Calculated properties

| formula | system | method | remark | result |
|---|---|---|---|---|
| amorphous indium-zinc oxide (1:5 In:Zn) | O atom (bonded to 1 In and 3 Zn at 2.02 to 2.09 Å), defect-free, quenched sample 5 | r2SCAN meta-GGA | such values missed their lab check; a learned potential made the glass | ¹⁷O C_Q -2.97 MHz; asymmetry ηQ of the quadrupole coupling tensor 0.07 |
| amorphous oxide with a metal composition of In:Ga:Zn = 1:3:6 | O atom (bonded to 2 Ga and 1 Zn; 3.77 Å from the defect) at an O vacancy (charge 0; the missing O was bonded to 1 Ga and 3 Zn; nearest metals Zn at 1.4 Å, Ga at 1.6 Å, Zn at 2.4 Å, Zn at 2.6 Å and Zn at 3.3 Å) | HSE06 on r2SCAN geometries | such values missed their lab check; a learned potential made the glass; includes a lasting rearrangement of the glass | ¹⁷O C_Q 5.15 MHz |
| underdense amorphous InGaZnO4 of density 4.75 g/cm³ | O atom (bonded to 1 Ga and 2 Zn; 2.69 Å from the defect) at an O vacancy with one H 4.3 Å away (charge +1; as H on metal; the missing O was bonded to 2 In and 1 Ga; the metals nearest to the vacant site are Ga at 1.9 Å, In at 2.4 Å, In at 2.9 Å, Zn at 3.3 Å and Zn at 4.0 Å) | r2SCAN meta-GGA | such values missed their lab check; a learned potential made the glass | ¹⁷O C_Q -4.15 MHz; asymmetry ηQ of the quadrupole coupling tensor 0.85 |
| amorphous oxide with a metal composition of In:Ga:Zn = 1:1:4 | O atom (bonded to 1 In, 1 Ga and 2 Zn at 1.89 to 2.14 Å), defect-free, quenched sample 5 | r2SCAN meta-GGA | such values missed their lab check; a learned potential made the glass | ¹⁷O C_Q 3.77 MHz; asymmetry ηQ of the quadrupole coupling tensor 0.25 |
| amorphous indium-gallium oxide (2:1 In:Ga) | O atom (bonded to 3 In and 1 Ga at 1.83 to 2.26 Å) (the higher in coupling of 2 such), defect-free, quenched sample 3 | r2SCAN meta-GGA | such values missed their lab check; a learned potential made the glass | ¹⁷O C_Q -1.48 MHz; asymmetry ηQ of the quadrupole coupling tensor 0.59 |
| amorphous oxide with a metal composition of In:Ga:Zn = 3:1:1 | O atom (bonded to 4 In at 2.09 to 2.29 Å), defect-free, quenched sample 8 | r2SCAN meta-GGA | such values missed their lab check; a learned potential made the glass | ¹⁷O C_Q 3.09 MHz; asymmetry ηQ of the quadrupole coupling tensor 0.58 |
| amorphous gallium-zinc oxide (1:2 Ga:Zn) | O atom (bonded to 1 Ga and 3 Zn; 3.41 Å from the defect) at interstitial H (charge +1; as a hydroxyl; nearest metals Zn at 2.3 Å, Zn at 2.4 Å, Ga at 2.5 Å, Zn at 2.8 Å and Zn at 3.0 Å) | r2SCAN meta-GGA | such values missed their lab check; a learned potential made the glass | ¹⁷O C_Q -3.69 MHz; asymmetry ηQ of the quadrupole coupling tensor 0.36 |
| amorphous oxide with a metal composition of In:Ga:Zn = 4:1:1 | O atom (bonded to 2 In and 1 Ga; to 3 In and 1 Ga without the defect; 2.62 Å from the defect) at two interstitial H from a split H2 (charge 0; as one H on metal and a hydroxyl; the metals nearest to either H are In at 1.8 Å, In at 2.6 Å, In at 2.6 Å, In at 2.6 Å and In at 2.7 Å) | LAK on r2SCAN geometries | such values missed their lab check; a learned potential made the glass | ¹⁷O C_Q 3.45 MHz |
| amorphous gallium-zinc oxide (5:1 Ga:Zn) | O atom (bonded to 3 Ga; 3.56 Å from the defect) at an O vacancy (charge 0; the missing O was bonded to 3 Ga; nearest metals Ga at 1.5 Å, Ga at 1.6 Å, Ga at 2.1 Å, Ga at 3.6 Å and Ga at 3.7 Å) | HSE06 on r2SCAN geometries | such values missed their lab check; a learned potential made the glass | ¹⁷O C_Q 4.38 MHz |
| amorphous indium-zinc oxide (5:1 In:Zn) | O atom (bonded to 4 In; to 3 In without the defect; 3.90 Å from the defect) at an O vacancy (charge +2; the missing O was bonded to 3 In and 1 Zn; nearest metals Zn at 1.3 Å, In at 2.3 Å, In at 2.4 Å, In at 2.9 Å and Zn at 3.2 Å) | r2SCAN meta-GGA | such values missed their lab check; a learned potential made the glass; includes a lasting rearrangement of the glass; the sign means little, as η is near 1 | ¹⁷O C_Q 2.31 MHz; asymmetry ηQ of the quadrupole coupling tensor 0.96 |
| amorphous oxide with a metal composition of In:Ga:Zn = 2:3:1 | O atom (bonded to 2 In and 1 Ga; to 3 In without the defect; 3.53 Å from the defect) at interstitial H (charge -1; as a hydroxyl; nearest metals Zn at 2.2 Å, In at 2.4 Å, In at 2.6 Å, In at 2.8 Å and Ga at 3.3 Å) | LAK on r2SCAN geometries | such values missed their lab check; a learned potential made the glass; metals trap two of the electrons, and in HSE06 such forms are almost never as stable as charge +1 | ¹⁷O C_Q 4.25 MHz |
| amorphous oxide with a metal composition of In:Ga:Zn = 3:2:1 | O atom (bonded to 4 In; 3.01 Å from the defect) at interstitial H (charge +1; as a hydroxyl; nearest metals In at 2.3 Å, In at 2.5 Å, In at 2.6 Å, Zn at 2.7 Å and In at 2.8 Å) | LAK on r2SCAN geometries | such values missed their lab check; a learned potential made the glass | ¹⁷O C_Q -1.43 MHz |
| amorphous indium-zinc oxide (1:2 In:Zn) | O atom (bonded to 1 In and 3 Zn at 1.94 to 2.10 Å), defect-free, quenched sample 6 | r2SCAN meta-GGA | such values missed their lab check; a learned potential made the glass | ¹⁷O C_Q -1.62 MHz; asymmetry ηQ of the quadrupole coupling tensor 0.51 |
| amorphous indium-gallium oxide (1:2 In:Ga) | O atom (bonded to 1 In and 2 Ga at 1.85 to 2.22 Å), defect-free, quenched sample 4 | HSE06 on r2SCAN geometries | such values missed their lab check; a learned potential made the glass | ¹⁷O C_Q 5.71 MHz |
| amorphous gallium-zinc oxide (1:1 Ga:Zn) | O atom (bonded to 1 Ga and 2 Zn; 2.05 Å from the defect) at interstitial H (charge -1; as a hydroxyl; nearest metals Zn at 2.4 Å, Zn at 2.5 Å, Ga at 2.6 Å, Ga at 2.8 Å and Zn at 3.0 Å) | HSE06 on r2SCAN geometries | such values missed their lab check; a learned potential made the glass; metals trap two of the electrons; includes a lasting rearrangement of the glass | ¹⁷O C_Q 4.92 MHz |
| amorphous oxide with a metal composition of In:Ga:Zn = 2:1:3 | O atom (bonded to 2 Ga and 1 Zn; 3.08 Å from the defect) at interstitial H (charge -1; as a hydroxyl; nearest metals Zn at 2.3 Å, Zn at 2.4 Å, Ga at 2.7 Å, Zn at 2.9 Å and Ga at 3.0 Å) | LAK on r2SCAN geometries | such values missed their lab check; a learned potential made the glass; it may ionize in a larger cell; metals trap two of the electrons, and in HSE06 such forms are almost never as stable as charge +1 | ¹⁷O C_Q 5.05 MHz |
| amorphous In-Ga-Zn oxide (In:Ga:Zn = 1:4:1) | O atom (bonded to 3 Ga; 3.61 Å from the defect) at interstitial H (charge +1; as a hydroxyl; nearest metals Ga at 2.4 Å, Ga at 2.4 Å, Ga at 2.7 Å, In at 3.1 Å and Ga at 3.1 Å) | HSE06 on r2SCAN geometries | such values missed their lab check; a learned potential made the glass; the sign means little, as η is near 1 | ¹⁷O C_Q 3.42 MHz |
| amorphous oxide with a metal composition of In:Ga:Zn = 5:1:3 | O atom (bonded to 3 In and 1 Ga at 2.13 to 2.29 Å), defect-free, quenched sample 6 | HSE06 on r2SCAN geometries | such values missed their lab check; a learned potential made the glass | ¹⁷O C_Q 3.28 MHz |
| non-crystalline Ga2O3 | O atom (bonded to 3 Ga; 3.33 Å from the defect) at an O vacancy (charge 0; the missing O was bonded to 4 Ga; nearest metals Ga at 2.0 Å, Ga at 2.1 Å, Ga at 2.3 Å, Ga at 2.3 Å and Ga at 3.1 Å) | r2SCAN meta-GGA | such values missed their lab check; a learned potential made the glass | ¹⁷O C_Q 6.09 MHz; asymmetry ηQ of the quadrupole coupling tensor 0.27 |
| amorphous indium-zinc oxide (2:1 In:Zn) | O atom (bonded to 3 In; to 3 In and 1 Zn without the defect; 3.60 Å from the defect) at two interstitial H from a split H2 (charge 0; as one H on metal and a hydroxyl; the metals nearest to either H are Zn at 1.6 Å, Zn at 1.7 Å, In at 2.6 Å, Zn at 2.6 Å and In at 2.6 Å) | LAK on r2SCAN geometries | such values missed their lab check; a learned potential made the glass | ¹⁷O C_Q 3.90 MHz |
| amorphous indium-gallium oxide (1:1 In:Ga) | O atom (bonded to 1 In and 2 Ga; 3.56 Å from the defect) at interstitial H (charge +1; as a hydroxyl; nearest metals Ga at 2.4 Å, Ga at 2.4 Å, In at 2.8 Å, In at 2.9 Å and Ga at 3.0 Å) | LAK on r2SCAN geometries | such values missed their lab check; a learned potential made the glass; includes a lasting rearrangement of the glass | ¹⁷O C_Q 5.30 MHz |
| amorphous gallium-zinc oxide (1:5 Ga:Zn) | O atom (bonded to 2 Ga and 2 Zn at 1.82 to 2.50 Å), defect-free, quenched sample 7 | HSE06 on r2SCAN geometries | such values missed their lab check; a learned potential made the glass; the sign means little, as η is near 1 | ¹⁷O C_Q -3.59 MHz |
| amorphous oxide with a metal composition of In:Ga:Zn = 2:1:2 | O atom (bonded to 1 In, 1 Ga and 1 Zn; to 2 Ga and 1 Zn without the defect; 2.23 Å from the defect) at interstitial H (charge -1; as H on metal; nearest metals Ga at 1.6 Å, Ga at 1.9 Å, Zn at 3.1 Å, In at 3.1 Å and Ga at 3.4 Å) | LAK on r2SCAN geometries | such values missed their lab check; a learned potential made the glass; usually not the lowest form at this charge; includes a lasting rearrangement of the glass | ¹⁷O C_Q 5.02 MHz |
| amorphous In-Ga-Zn oxide (In:Ga:Zn = 1:1:2) | O atom (bonded to 1 In, 1 Ga and 2 Zn; 3.74 Å from the defect) at an O vacancy (charge +2; the missing O was bonded to 2 In and 2 Zn; nearest metals Zn at 1.8 Å, In at 2.3 Å, In at 2.3 Å, Zn at 2.8 Å and Ga at 3.3 Å) | LAK on r2SCAN geometries | such values missed their lab check; a learned potential made the glass; the sign means little, as η is near 1 | ¹⁷O C_Q -3.54 MHz |
| amorphous gallium-zinc oxide (2:1 Ga:Zn) | O atom (bonded to 2 Ga and 1 Zn; 2.98 Å from the defect) at an O vacancy holding one H (charge +1; as H on metal; the missing O was bonded to 2 Ga and 1 Zn; nearest metals Ga at 1.6 Å, Zn at 2.4 Å, Ga at 2.4 Å, Ga at 3.1 Å and Ga at 3.1 Å) | HSE06 on r2SCAN geometries | such values missed their lab check; a learned potential made the glass | ¹⁷O C_Q 5.18 MHz |
| amorphous indium-gallium oxide (3:1 In:Ga) | O atom (bonded to 3 In at 2.10 to 2.17 Å), defect-free, quenched sample 7 | r2SCAN meta-GGA | such values missed their lab check; a learned potential made the glass | ¹⁷O C_Q 4.87 MHz; asymmetry ηQ of the quadrupole coupling tensor 0.40 |
| amorphous In-Ga oxide (In:Ga = 1:5) | O atom (bonded to 1 In and 2 Ga; 3.99 Å from the defect) (the higher in coupling of 2 such) at interstitial H (charge +1; as a hydroxyl; nearest metals Ga at 2.4 Å, Ga at 2.6 Å, Ga at 2.7 Å, In at 2.8 Å and In at 2.9 Å) | r2SCAN meta-GGA | such values missed their lab check; a learned potential made the glass | ¹⁷O C_Q 5.51 MHz; asymmetry ηQ of the quadrupole coupling tensor 0.25 |
| amorphous oxide with a metal composition of In:Ga:Zn = 1:2:1 | O atom (bonded to 2 Ga and 1 Zn at 1.82 to 2.00 Å), defect-free, quenched sample 6 | HSE06 on r2SCAN geometries | such values missed their lab check; a learned potential made the glass | ¹⁷O C_Q 5.14 MHz |
| amorphous indium-zinc oxide (1:3 In:Zn) | O atom (bonded to 2 In and 3 Zn; to 2 In and 2 Zn without the defect; 2.80 Å from the defect) at interstitial H (charge -1; as a hydroxyl; nearest metals In at 2.4 Å, In at 2.5 Å, Zn at 2.6 Å, Zn at 2.8 Å and In at 3.0 Å) | LAK on r2SCAN geometries | such values missed their lab check; a learned potential made the glass; it may ionize in a larger cell; metals trap two of the electrons, and in HSE06 such forms are almost never as stable as charge +1 | ¹⁷O C_Q 2.69 MHz |
| amorphous oxide with a metal composition of In:Ga:Zn = 5:1:6 | O atom (bonded to 2 In and 2 Zn; 2.66 Å from the defect) at an O vacancy with one H 3.7 Å away (charge -1; as H on metal; the missing O was bonded to 2 In and 2 Zn; the metals nearest to the vacant site are Zn at 1.8 Å, In at 2.0 Å, Zn at 2.3 Å, In at 2.7 Å and In at 3.4 Å) | HSE06 on r2SCAN geometries | such values missed their lab check; a learned potential made the glass; it may ionize in a larger cell; metals trap two of the electrons, and in HSE06 such forms are almost never as stable as charge +1 | ¹⁷O C_Q -2.52 MHz |